Sn₂GeSi (space group C2)
functional: DFT-HSE06
computed band gap: 0.3 eV

Al₇P₃Sb₂As₂ (space group P1)
functional: DFT-PBE
computed band gap: 1.3 eV